Q: What does detailed balance with unit sticking on rev-vdW-DF2 give for MoO₂F₂* on Mo(111) (remark: this method missed its lab check on binding energies)?
A: The log₁₀ of the desorption rate coefficient in s⁻¹ at 200 °C is -39.4, the log₁₀ of the desorption rate coefficient in s⁻¹ at 300 °C is -29.3 and the log₁₀ of the desorption rate coefficient in s⁻¹ at 400 °C is -22.2.

Q: What does transition-state theory on r²SCAN+rVV10 give for the reaction MoCl5 → MoCl4* + Cl* at a full inhibitor layer of acetic acid (bound by AcOH → C2H3O2* + H*; 3.2 per nm²) on pristine C54-TiSi₂(001) (1.57 nm² cell, gas at 10 Pa) (remark: not checked against measurements; an unconfirmed saddle; other bonds change too; the slab has a lower form; with estimated vibrations)?
A: The log10 of the rate constant of the reverse reaction in s⁻¹ at 400 °C is -0.6.

Q: What does HSE06 on r²SCAN geometries give for an In atom (neighbours O at 2.15, 2.16, 2.16, 2.19 and 2.29 Å; nearest metal In at 3.13 Å; 2.47 Å from the defect) at an O vacancy (charge +1; the missing O was bonded to 2 In, 1 Ga and 1 Zn; nearest metals Ga at 2.1 Å, In at 2.2 Å, In at 2.5 Å, Zn at 2.5 Å and In at 3.5 Å) in amorphous mixed oxide of indium, gallium and zinc in the atomic proportions 5:1:3 (remark: a learned potential made the glass; the structure isn't a minimum in HSE06; it may ionize in a larger cell; this form is never the stable one in HSE06)?
A: The integrated s spin density within the atom's PAW sphere is 0.028 electrons, the p spin population ρp inside the atom's PAW sphere is 0.016 electrons and the net spin of d character in the atom's projector augmented-wave sphere is 0.005 electrons.

Task: estimate the TASK result for C on O's site with added H near the interface of amorphous SiO2 on amorphous InGaZnO4 (model 2) (1.7 Å into the amorphous SiO2 from interface 1) (remark: one site in one model; shallow levels aren't counted; the passivant doesn't stay bonded at the defect; includes a wider rearrangement of the stack).
Answer: stable charge state at the VBM of amorphous InGaZnO₄ 4 e and defect charge state with the Fermi level at the conduction band edge of amorphous InGaZnO₄ 0.00 e

Task: estimate the r²SCAN+rVV10 result for the reaction NH2(surface) + 1/2 F2(g) → F(surface) + 1/2 N2(g) + H2(g) on NH₂/NH₃-terminated AlN(0001) (3:1, one ligand on every top Al) after NH₂-to-F exchange at 9.0 sites/nm² (1.00 nm² cell) (remark: not checked against measurements; the polar slab has an unscreened field).
Answer: mean differential reaction energy over the range from zero to this coverage -3.20 eV

Task: estimate the HSE06 (partly with r²SCAN force constants) + T-matrix and Boltzmann transport result for a substitutional Al impurity at the C site in 3C-silicon carbide (charge +3, 2 unpaired electrons, Al relaxed off the site, like an interstitial beside a vacancy, no free-carrier scattering) (remark: the same calculation in r2SCAN missed its lab check on dopants that give free carriers; the defect's scattering is probably a little low; leaves out scattering by the defect's spin or reorientation; may not be converged in the phonon mesh; rough, as it's largely extrapolated to long waves; from a small supercell, whose images affect the defect strongly).
Answer: phonon heat conductivity for 1 × 10²¹ defects per cubic centimeter at 300 K 62.8 W m-1 K-1

Task: estimate the PBEsol ΔSCF on r²SCAN+rVV10 geometries result for an O atom (in Cl3H2HfO3Zr; bonded to H, Zr and Hf) of the adsorbed product of the step Zr-O-H* + HfCl4 → Zr-O-HfCl3* + HCl (earlier: ZrCl4 binds at O-H and loses Cl as HCl, then H2O replaces the grafted group's Cl with OH, releasing HCl (three times)) on α-cristobalite SiO₂(101) with 4.9 Q³ silanols/nm² (coverage 0.61 per nm²) (remark: not checked against measurements; the product may have lower forms).
Answer: ΔEB(O 1s) relative to O bound to 2 H in H₂O(g) -1.45 eV

Q: What does r2SCAN meta-GGA give for an O atom (bonded to 2 In and 1 Ga at 1.83 to 2.11 Å) in amorphous InGaZnO4 of low density (5.24 g/cm³) (defect-free, quenched sample 1) (remark: such values missed their lab check; a learned potential made the glass)?
A: The C_Q (e²qQ/h) of ¹⁷O is 5.94 MHz and the electric-field-gradient (EFG) asymmetry η is 0.14.

Task: estimate the a collision-limit estimate on ωB97M(2)//PBE0-D3(BJ) result for the gas-phase reaction BCl2(SMe) → BCl2 + SMe (remark: not checked against measurements).
Answer: upper bound on log10(k∞/s⁻¹) at 200 °C -29.4, upper bound on log10(k∞/s⁻¹) at 300 °C -21.0 and upper bound on log10(k∞/s⁻¹) at 400 °C -15.2

Task: estimate the ωB97M-V without VV10//ωB97X-D3(BJ) result for gaseous Ni(NMe2)2 (name: bis(dimethylamido)nickel) (remark: not checked against measurements; a ground state's spin is unsure).
Answer: isotropic static electronic polarizability 17.6 Å^3

Q: What does PBE0-D3(BJ)//ωB97X-D3(BJ) give for the gas-phase diatomic PO dissociating to P + O (remark: not checked against measurements)?
A: The 0 K bond dissociation energy is 5.95 eV.

Q: What does r²SCAN+rVV10//rev-vdW-DF2 give for CH₃C(O)O* on Ir(111) (remark: the same calculation in rev-vdW-DF2 missed its lab check)?
A: The E_form (ref. CH₄(g), H₂O(g), H₂(g)) is 1.43 eV.

Task: estimate the r²SCAN+rVV10 result for Pd-for-Mo substitution in a freestanding 2H-phase MoTe₂ monolayer (remark: not checked against measurements).
Answer: formation energy of the uncharged defect relative to face-centred cubic palladium and body-centred cubic molybdenum 2.09 eV

Task: estimate the r²SCAN-D4//ωB97X-D3(BJ) result for the BCl⁺ + NH₂ + 2e⁻ channel in electron ionization of gas-phase BCl(NH₂) (remark: not checked against measurements).
Answer: reaction threshold energy from thermochemistry at 0 K 13.87 eV

Q: What does DFT-LDA give for monolayer WSe₂ sandwiched between two MoSe₂ monolayers in the AbA CaC AbA configuration (sites lettered from the bottom, anions in capitals, strained to a common lattice) (remark: not checked against measurements)?
A: The valence band edge Ev relative to the vacuum above the top surface is -5.217 eV and the conduction-band minimum (CBM) measured from the upper-surface vacuum level is -4.218 eV.

Task: estimate the transition-state theory on r²SCAN+rVV10 result for the reaction OH* + aniline → NHPh* + H2O on hydroxylated m-ZrO₂(-111) with 4.5 × 10¹⁴ bridging OH/cm² (1.33 nm² cell, gas at 10 Pa) (remark: this method missed its lab check on sticking probabilities; includes a rearrangement of the surface).
Answer: Arrhenius activation energy Ea with the adsorbed state as initial state, T = 250 °C 0.32 eV, log10(A / s⁻¹) for the reaction from the adsorbed state at 250 °C 12.4 and decadic logarithm of the rate coefficient in s⁻¹ for reaction out of the adsorbed state at 250 °C 9.4

Task: estimate the rev-vdW-DF2 result for NHN* on Rh(111) (remark: this method missed its lab check).
Answer: formation energy with NH₃(g) and H₂(g) as reference states 1.59 eV

Task: estimate the PBE0-D3(BJ)//ωB97X-D3(BJ) result for the gas-phase dissociative ionization e⁻ + GeCl2(OEt) → GeCl2⁺ + OEt + 2 e⁻ (remark: not checked against measurements; a structure keeps a stray imaginary mode).
Answer: reaction threshold energy from thermochemistry at 0 K 11.64 eV

Q: What does GGA-PBEsol give for Al₀.₇₅Sc₀.₂₅N:Ga (16.7 cat%), layered hexagonal structure with the layers fixed flat (clamped to the wurtzite phase's (0001) plane at +3% biaxial strain, one quasi-random Al28Sc12Ga8N48 cell) (remark: the same calculation in HSE06 missed its lab check)?
A: The theoretical Eg (counting any defect levels) is 1.8 eV.

Q: What does rev-vdW-DF2//r²SCAN+rVV10 give for the reaction O-H* + MoO2Cl2 → O-MoO2Cl* + HCl at a full inhibitor layer of hexafluoroacetylacetone (enol) (bound by Hhfac + OH* → C5HO2F6* + H2O; 2.7 per nm²) on a-Al₂O₃ with an OH site density of 7.2 sites/nm² (1.11 nm² cell) (remark: not checked against measurements; one patch of a glass that a learned potential made; the slab has a lower form)?
A: The ΔETS (vs. separated reactants) is 1.19 eV, the Ea from the adsorbed state is 1.55 eV, the reaction energy with the products still adsorbed, referenced to the separated reactants is 0.50 eV and the energy of the separated products relative to the separated reactants is 0.62 eV.

Task: estimate the r2SCAN meta-GGA result for an In atom (bonded to 5 O; 3.84 Å from the defect) at an O vacancy holding one H (charge -1; as H on metal; the missing O was bonded to 3 In and 1 Zn; nearest metals In at 1.8 Å, In at 2.0 Å, Zn at 2.1 Å, In at 3.2 Å and In at 3.4 Å) in indium zinc oxide (amorphous, 2 In per 1 Zn) (remark: not checked against measurements; a learned potential made the glass; it may ionize in a larger cell; metals trap two of the electrons, and in HSE06 such forms are almost never as stable as charge +1; includes a lasting rearrangement of the glass; without the cell's charged background, about 0.2 eV higher per unit of positive charge; with the core hole its sign may differ).
Answer: initial-state In 1s core-level binding energy shift relative to the In average in the defect-free film 0.01 eV and initial-state indium 1s core-electron binding energy minus that of the same atom without the defect -0.02 eV

Task: estimate the r2SCAN meta-GGA result for an In atom (bonded to 5 O; to 6 O without the defect; 2.45 Å from the defect) at an O vacancy (charge 0; the missing O was bonded to 3 In and 1 Ga; nearest metals Ga at 1.6 Å, In at 1.9 Å, In at 2.4 Å, In at 2.5 Å and In at 3.7 Å) in indium gallium oxide (amorphous, 3 In per 1 Ga) (remark: such values missed their lab check, which had only other elements; a learned potential made the glass).
Answer: nuclear quadrupole interaction constant C_Q(¹¹⁵In) 297 MHz and electric-field-gradient (EFG) asymmetry η 0.34

Q: What does ωB97M-V/SMD//B3LYP-D4 give for the second transition state in the aqueous cleavage of the Si-Si bond of SiH(SiH3)2-SiH3 (a cluster model of silicon) by water (helped by H3PO4) (3 further explicit waters, etchant at 1 mol/L, associative path; at this point: Si-Si breaks and H transfer)?
A: The Si–Si(leaving group) Wiberg bond index is 0.11, the net atomic charge of the silicon centre from intrinsic atomic orbitals is 0.60 e and the IAO partial charge of the leaving silicon atom is -0.16 e.

Task: estimate the rev-vdW-DF2 result for the reaction iPr-amd* + NH3* → HiPr-amd* + NH2* on Co(0001) (HiPr-amd: N,N'-diisopropylacetamidine, iPr-amd: N,N'-diisopropylacetamidinate).
Answer: transition-state N–H bond length for the bond being broken 1.42 angstrom, forming N-H bond distance at the TS 1.20 angstrom, imaginary frequency of the transition state (magnitude, rigid slab) 773 cm-1, q_Bader(ads) at the TS -0.63 e and ZPE difference between transition state and initial state -0.16 eV